Simulation summary

| compound | space group | case | theory | remark | result |
|---|---|---|---|---|---|
| otherwise hydrogen-covered silicon (110) face | - | band of the Si-H stretch of SiH bonded to Ge and two Si (one mode per cell) at the reacting site before the step Br* + H* → HBr(g) (at two bonded surface atoms (Ge-Br and Ge-H)), cell area 1.3 nm² | PBEsol | - | avg. bond length (stretching bonds) 1.506 angstrom |
| HfO2 | Pca21 | Zr on Hf's site next to a vacancy of O, charge +1, spin 1/2, on the O site with 3 Hf at a mean 2.10 Å, about C1 symmetry, nucleus: Hf with 6 O at 2.03 to 2.18 Å, 3.88 Å from the atom with the most spin | HSE06 | the electron may be partly the host's own | local spin population from Voronoi analysis 0.181 electrons; integrated s spin density inside the atomic PAW sphere 0.003 electrons; p-orbital spin population in the atom's PAW sphere 0.005 electrons; d-orbital spin population in the atom's PAW sphere 0.069 electrons |
| (101) surface of α-cristobalite SiO$_2$ with 4.9 Q³ silanols per nm² | - | reaction Si-O-H* + SiCl4 → Si-O-SiCl3* + HCl (next cycle's ligand exchange; following O-H* + SiCl4 → O-SiCl3* + HCl and then O-SiCl3* + H2O → O-SiCl2(OH)* + HCl and then O-SiCl2(OH)* + H2O → O-SiCl(OH)2* + HCl and then O-SiCl(OH)2* + H2O → O-Si(OH)3* + HCl; the grafted Si is bonded to one O of the surface), 1.63 nm² supercell | HSE06-D3(BJ)//r²SCAN+rVV10 with a CCSD(T) cluster correction | r2SCAN+rVV10 missed its lab check on barriers; a higher saddle may lie on the way | energy barrier relative to the adsorbed reactants 1.04 eV; energy of the transition state with respect to the infinitely separated reactants 0.54 eV; reverse barrier from the adsorbed products 1.21 eV; overall energy barrier including desorption (largest rise from any state to a subsequent one) 1.04 eV |
| reaction RuCp(CO)2* → Ru(CO)2* + (Cp)* on Ru(10-11) | - | - | r²SCAN+rVV10//rev-vdW-DF2 | this method puts whole depositions too far uphill | reaction energy E$_{rxn}$, non-interacting separate adsorbates -0.58 eV |